Simulation summary

Task: estimate the BEEF-vdW result for the (0001) surface plane of Cu6Al (R-3m) (14.3 Å slab).
Answer: density of states N(E) averaged over approximately EF ± 0.2 eV 0.333 states/eV per atom

Task: estimate the r2SCAN result for the (0001) surface plane of MgAg3 (P6_3/mmc) (9.5 Å slab) (remark: doubtful).
Answer: density of states N(E) averaged over approximately EF ± 0.2 eV 0.330 states/eV per atom

Q: What does r2SCAN give for In4GaNAs4 (I-4)?
A: The calculated energy gap between occupied and unoccupied states is 0.016 eV.

Task: estimate the MS0 result for the (100) surface plane of TaIr5 (Cmmm) (5.8 Å slab).
Answer: vacuum work function 5.2 eV